We ran r2SCAN+rVV10 on triclinic As1 H1 Se2 [P-1, no. 2] and found that its electron effective mass mn* (density of states) is 0.54 m_0, its Nc at 300 K is 9.9e+18 per cm³, its ΔE to next CB is 0.23 eV, its mh* is 0.25 m_0, its hole density-of-states effective mass is 0.52 m_0 and its effective density of states in the valence band at 300 K is 9.3e+18 per cm³.

We ran r2SCAN+rVV10 on matlockite-type CaIF [P4/nmm] and found that its electron effective mass mn* (density of states) is 1.6 m_0, its Nc at 300 K is 4.9e+19 per cm³, its ΔE to next CB is 0.00 eV, its mh* is 0.88 m_0, its hole density-of-states effective mass is 7.5 m_0 and its effective density of states in the valence band at 300 K is 5.2e+20 per cm³.

When monoclinic As3 O9 Y1 [Cc, no. 9] is calculated with r2SCAN, the electron effective mass mn* (density of states) is 0.63 m_0, the Nc at 300 K is 1.3e+19 per cm³, the ΔE to next CB is 0.94 eV, the mh* is 7.0 m_0, the hole density-of-states effective mass is 8.1 m_0 and the effective density of states in the valence band at 300 K is 5.8e+20 per cm³.

We ran r2SCAN+rVV10 on monoclinic Ag2 Cd1 Ge1 Se3 Te1 [Cm, no. 8] and found that its electron effective mass mn* (density of states) is 0.064 m_0, its Nc at 300 K is 4e+17 per cm³, its ΔE to next CB is 1.86 eV, its mh* is 0.46 m_0, its hole density-of-states effective mass is 1.1 m_0 and its effective density of states in the valence band at 300 K is 2.8e+19 per cm³.

We ran r2SCAN+rVV10 on triclinic C9H11NOS [P-1, no. 2] and found that its electron effective mass mn* (density of states) is 8.9 m_0, its Nc at 300 K is 6.7e+20 per cm³, its ΔE to next CB is 0.07 eV, its mh* is 6.7 m_0, its hole density-of-states effective mass is 5.0 m_0 and its effective density of states in the valence band at 300 K is 2.8e+20 per cm³.

When Nb3SeBr4Cl3 [P3m1] is calculated with r2SCAN+rVV10, the electron effective mass mn* (density of states) is 6.0 m_0, the Nc at 300 K is 3.7e+20 per cm³, the ΔE to next CB is 0.67 eV, the mh* is 8.4 m_0, the hole density-of-states effective mass is 12 m_0 and the effective density of states in the valence band at 300 K is 1e+21 per cm³.

When orthorhombic ruthenium tetracarbonyl (RuC4O4) [Ibam, no. 72] is calculated with r2SCAN+rVV10, the electron effective mass mn* (density of states) is 7.9 m_0, the Nc at 300 K is 5.6e+20 per cm³, the ΔE to next CB is 0.00 eV, the mh* is 2.5 m_0, the hole density-of-states effective mass is 4.9 m_0 and the effective density of states in the valence band at 300 K is 2.8e+20 per cm³.

When TlI [Cmcm] is calculated with r2SCAN+rVV10, the electron effective mass mn* (density of states) is 0.57 m_0, the Nc at 300 K is 1.1e+19 per cm³, the ΔE to next CB is 0.31 eV, the mh* is 0.53 m_0, the hole density-of-states effective mass is 1.0 m_0 and the effective density of states in the valence band at 300 K is 2.7e+19 per cm³.

When monoclinic C6H12N2O8S3Zn [P2_1, no. 4] is calculated with r2SCAN+rVV10, the electron effective mass mn* (density of states) is 9.0 m_0, the Nc at 300 K is 6.8e+20 per cm³, the ΔE to next CB is 0.00 eV, the mh* is 5.3 m_0, the hole density-of-states effective mass is 7.3 m_0 and the effective density of states in the valence band at 300 K is 5e+20 per cm³.

We ran r2SCAN+U+rVV10 on triclinic Br4 K1 Ti1 [P-1, no. 2] and found that its electron effective mass mn* (density of states) is 17 m_0, its Nc at 300 K is 1.7e+21 per cm³, its splitting between the lowest CB and the next like-spin CB is 0.00 eV, its mh* is 3.0 m_0, its hole density-of-states effective mass is 5.5 m_0 and its effective density of states in the valence band at 300 K is 3.2e+20 per cm³.

We ran r2SCAN+rVV10 on rhombohedral Br8 Cs4 K3 Na1 [R-3m, no. 166] and found that its electron effective mass mn* (density of states) is 0.38 m_0, its Nc at 300 K is 5.9e+18 per cm³, its ΔE to next CB is 0.57 eV, its mh* is 3.9 m_0, its hole density-of-states effective mass is 4.4 m_0 and its effective density of states in the valence band at 300 K is 2.4e+20 per cm³.

When trigonal Br6 Cs1 Pa1 Rb1 [P-31c, no. 163] is calculated with r2SCAN+rVV10, the electron effective mass mn* (density of states) is 18 m_0, the Nc at 300 K is 1.9e+21 per cm³, the splitting between the lowest CB and the next like-spin CB is 0.00 eV, the energy separation to the opposite-spin conduction band minimum is 0.42 eV, the hole density-of-states effective mass is 20 m_0 and the effective density of states in the valence band at 300 K is 2.2e+21 per cm³.

When monoclinic Cu1 F6 Li1 Rh1 [C2/c, no. 15] is calculated with r2SCAN, the electron effective mass mn* (density of states) is 27 m_0, the Nc at 300 K is 3.6e+21 per cm³, the splitting between the lowest CB and the next like-spin CB is 1.45 eV, the mh* is 9.7 m_0, the hole density-of-states effective mass is 7.7 m_0 and the effective density of states in the valence band at 300 K is 5.4e+20 per cm³.

When Na2PuTe3 [C2/m] is calculated with r2SCAN+rVV10, the electron effective mass mn* (density of states) is 7.0 m_0, the Nc at 300 K is 4.7e+20 per cm³, the splitting between the lowest CB and the next like-spin CB is 0.00 eV, the mh* is 4.2 m_0, the hole density-of-states effective mass is 6.1 m_0 and the effective density of states in the valence band at 300 K is 3.8e+20 per cm³.

When trigonal K2 O8 P2 Rb1 Tb1 [P-3m1, no. 164] is calculated with r2SCAN, the electron effective mass mn* (density of states) is 0.48 m_0, the Nc at 300 K is 8.4e+18 per cm³, the ΔE to next CB is 0.22 eV, the mh* is 7.5 m_0, the hole density-of-states effective mass is 15 m_0 and the effective density of states in the valence band at 300 K is 1.4e+21 per cm³.

We ran r2SCAN+rVV10 on tetragonal Cs1 K1 Li2 Te2 [P4mm, no. 99] and found that its electron effective mass mn* (density of states) is 0.29 m_0, its Nc at 300 K is 4e+18 per cm³, its ΔE to next CB is 0.32 eV, its mh* is 1.1 m_0, its hole density-of-states effective mass is 2.2 m_0 and its effective density of states in the valence band at 300 K is 8.4e+19 per cm³.

We ran r2SCAN+rVV10 on trigonal Ag1 Mn1 Na1 Te2 [P3m1, no. 156] and found that its electron effective mass mn* (density of states) is 2.8 m_0, its Nc at 300 K is 1.2e+20 per cm³, its splitting between the lowest CB and the next like-spin CB is 0.02 eV, its mh* is 0.62 m_0, its hole density-of-states effective mass is 0.98 m_0 and its effective density of states in the valence band at 300 K is 2.4e+19 per cm³.

When monoclinic Ag2 Ba1 S2 Si1 Te2 [C2, no. 5] is calculated with r2SCAN+rVV10, the electron effective mass mn* (density of states) is 0.47 m_0, the Nc at 300 K is 8.1e+18 per cm³, the ΔE to next CB is 1.35 eV, the mh* is 0.39 m_0, the hole density-of-states effective mass is 0.38 m_0 and the effective density of states in the valence band at 300 K is 5.8e+18 per cm³.

We ran r2SCAN on Pr2(CN2)3 [C2/m] and found that its electron effective mass mn* (density of states) is 2.0 m_0, its Nc at 300 K is 7.2e+19 per cm³, its ΔE to next CB is 1.09 eV, its mh* is 2.2 m_0, its hole density-of-states effective mass is 4.3 m_0 and its effective density of states in the valence band at 300 K is 2.2e+20 per cm³.

We ran r2SCAN+rVV10 on hexagonal Rb1 Se2 Y1 [P6_3/mmc, no. 194] and found that its electron effective mass mn* (density of states) is 1.4 m_0, its Nc at 300 K is 4e+19 per cm³, its ΔE to next CB is 0.20 eV, its mh* is 0.89 m_0, its hole density-of-states effective mass is 2.9 m_0 and its effective density of states in the valence band at 300 K is 1.2e+20 per cm³.

We ran r2SCAN+U on rhombohedral Cl8 Na2 Ni3 [R-3m, no. 166] and found that its electron effective mass mn* (density of states) is 13 m_0, its Nc at 300 K is 1.2e+21 per cm³, its splitting between the lowest CB and the next like-spin CB is 0.01 eV, its mh* is 3.1 m_0, its hole density-of-states effective mass is 6.0 m_0 and its effective density of states in the valence band at 300 K is 3.7e+20 per cm³.

We ran r2SCAN on orthorhombic Cs1 O6 Pa1 U1 [Imma, no. 74] and found that its electron effective mass mn* (density of states) is 19 m_0, its Nc at 300 K is 2.1e+21 per cm³, its ΔE to next CB is 0.00 eV, its mh* is 4.8 m_0, its hole density-of-states effective mass is 8.4 m_0 and its effective density of states in the valence band at 300 K is 6.1e+20 per cm³.

We ran r2SCAN on alpha-magnesium pyrophosphate and found that its electron effective mass mn* (density of states) is 0.48 m_0, its Nc at 300 K is 8.4e+18 per cm³, its ΔE to next CB is 2.08 eV, its mh* is 3.6 m_0, its hole density-of-states effective mass is 4.3 m_0 and its effective density of states in the valence band at 300 K is 2.2e+20 per cm³.

When pyrochlore praseodymium ruthenate is calculated with r2SCAN, the electron effective mass mn* (density of states) is 1.3 m_0, the Nc at 300 K is 3.5e+19 per cm³, the splitting between the lowest CB and the next like-spin CB is 0.20 eV, the mh* is 7.3 m_0, the hole density-of-states effective mass is 6.4 m_0 and the effective density of states in the valence band at 300 K is 4e+20 per cm³.